| crystal | case | functional | remark | result |
|---|---|---|---|---|
| freestanding Hf0.5Zr0.5O2 membrane with (011) faces and 5 cation layers, derived from the polar oIII polymorph (Pca2_1) | P ∥ c, alternating Hf/Zr planes, unpassivated | r2SCAN on r2SCAN+rVV10 geometries | not checked against measurements; includes the effect of the field from its faces' net charge; it may have no barrier to the lower form; only metastable | slab energy in excess of the bulk crystal divided by the total area of both surfaces 1.775 J/m^2; relative energy ΔE referenced to monoclinic P21/c bulk 885.2 meV per cation |
| freestanding HfO2 membrane with (001) faces and 2 cation layers, derived from the polar oIII polymorph (Pca2_1) | polar c axis, bare surfaces, positive and negative faces defined by the polarization before relaxation | r2SCAN on r2SCAN+rVV10 geometries | not checked against measurements; the film left that phase as it relaxed, and what it became depends on the search | slab energy in excess of the bulk crystal divided by the total area of both surfaces 1.443 J/m^2; relative energy ΔE referenced to monoclinic P21/c bulk 1241.3 meV per cation; vacuum level on the side the polarization points toward minus that on the opposite side 0.00 eV |
| a free-standing (111) film of 5 cation layers cut from cubic P-43m ZrO2 | with 4 H2O taken up on each face per 45 Å² cell | LDA on r2SCAN+rVV10 geometries | not checked against measurements; the film left that phase as it relaxed, and what it became depends on the search | slab energy in excess of the bulk crystal and free H2O at 0 K, divided by the total area of both surfaces -0.685 J/m^2; energy measured from the monoclinic (P21/c) bulk and a reservoir of free H2O at 0 K -128.0 meV per cation |
| unsupported w-AlN(0001) film (P6_3mc, 2 cation layers) | 2×2 cell, with 1 × (N³⁻ added on the positive face and N³⁻ taken off on the negative face) per 33 Å² cell, faces named by its polarization as cut | r2SCAN on r2SCAN+rVV10 geometries | not checked against measurements; unsure, as the film's gap is nearly or fully closed in r2SCAN+rVV10; the film left that phase as it relaxed, and what it became depends on the search; the phase may yet survive in DFT | slab energy in excess of the bulk crystal divided by the total area of both surfaces 3.249 J/m^2; energy referenced to the bulk hexagonal wurtzite (P63mc) crystal 1689.6 meV per cation; vacuum level on the side the polarization points toward minus that on the opposite side 0.50 eV |